DFT results

monolayer 2H-WSe2:V (free-standing), V on the W site with an adjacent vacancy of Se was studied in r²SCAN+rVV10, where its most stable charge with Fermi level in mid gap equals -1 e.

the reaction CH3* → CH2* + H* on Sc/Si-terminated ScSi(010) (axes c < a < b) was studied in RPBE//rev-vdW-DF2 (remark: the program warned about an electronic state), where its activation barrier from the adsorbed reactant equals 1.70 eV.

The reaction O-[C8H11O2Si]* + Hf(NMe2)4 → O-Hf(NMe2)3* + [C8H11O2Si]NMe2 (Hf(NMe2)4 = tetrakis(dimethylamido)hafnium) at a full inhibitor layer of trimethoxy(phenyl)silane (bound by SiPh(OMe)3 + H* → SiC8H11O2* + CH4O; 2.1 per nm²) on amorphous SiO2 with 4.1 OH per nm² (1.45 nm² cell, gas at 10 Pa) was studied in transition-state theory on ωB97M-V//r²SCAN+rVV10 (remark: not checked against measurements; one patch of a glass that a learned potential made; the slab has a lower form; with estimated vibrations), where its log10 of the rate constant of the reaction from the adsorbed state in s⁻¹ (250 °C) equals -1.0.

the elementary step SiF2I* + * → SiFI* + F* on CoSi2(111) with Si termination was studied in harmonic transition-state theory on r²SCAN+rVV10//rev-vdW-DF2 (remark: the same calculation in rev-vdW-DF2 missed its lab check on barriers), where its log10 of the forward rate constant in s⁻¹ (200 °C) equals 7.0, its log10 of the forward rate constant in s⁻¹ (300 °C) equals 8.0, its log10 of the forward rate constant in s⁻¹ (400 °C) equals 8.7 and its log10 of the backward rate constant in s⁻¹ (300 °C, per site at unit coverages) equals 10.5.

The initial uptake of tetrakis(dimethylamido)hafnium after the inhibitor p-toluidine (100 Pa; a layer with a one-molecule gap in each cell wherever it stays) on bare W(110) surface versus an amorphous Si3N4 surface with 4.3 NH2 per nm² and 4.3 NH per nm² (precursor at 10 Pa) was studied in transition-state theory on optB88-vdW//r²SCAN+rVV10 (no better than guessing on published processes) (remark: r2SCAN+rVV10 missed its lab check on sticking probabilities; first steps on ideal surfaces, not a film's selectivity; one patch of a glass that a learned potential made; the slab has a lower form; this approach missed its lab check on selectivity; uptake on W(110) may be too low), where its log10 of the uptake rate on W(110) over that on Si3N4 (150 °C) equals -4.0, its log10 of the uptake rate on W(110) over that on Si3N4 (250 °C) equals -3.6 and its log10 of the uptake rate on W(110) over that on Si3N4 (350 °C) equals -3.0.

Within PBEsol ΔSCF on r²SCAN+rVV10 geometries, an O atom (bonded to H and C, and to Mg of the surface) of intact adsorbed HCOOH on MgO(100) (clean surface) (coverage 0.71 per nm²) (remark: not checked against measurements; at best metastable, as a reacted form is lower) is found to have a core-level O 1s binding-energy shift (relative to O bonded to H and C in gaseous HCOOH) of -3.54 eV.

Within PBEsol, a supported Rh_6 cluster on bare AlN(10-10) (unreacted with the surface) (remark: the same calculation in r2SCAN+rVV10 missed its lab check; a larger cell may hold a lower, longer shape; the flat form isn't level) is found to have an energy of the heaped or upright form less the flat-lying form of 0.26 eV.

bcc Mo(110) roughened by a half-monolayer strip of its own atoms between two straight steps (steps about 12.9 Å apart, 70 Å² surface cell) was studied in r2SCAN (remark: not checked against measurements), where its fraction of reflected electrons that keep their in-plane wavevector equals 0.42 and its fraction of electrons reflected into another band equals 0.21.